First-principles data

orthorhombic CrFeB$_{2}$ (space group #38)
functional: DFT (r2SCAN)
total magnetic moment per atom: 0.70 μB per atom

monoclinic LaCo$_{3}$ (space group #12)
functional: DFT (r2SCAN)
total magnetic moment per atom: 1.01 μB per atom